Crystal	Space group	Theory	Bulk modulus [GPa]
NiPtO₂	Pmna, #53	r2SCAN+U	176
copper ditelluride	Pnma, #62	PBEsol	64
Tb3PSe2	Immm	r2SCAN	86
Hf₄O	P-3m1, #164	PBEsol	140
Pd3SnO8	C2/m	r2SCAN	47
LuMn4Be10SiAs9	Cm	r2SCAN	85
CdGeTe₂	Pnma, #62	r2SCAN+rVV10	26
LaAsO	P2₁/m, #11	r2SCAN	76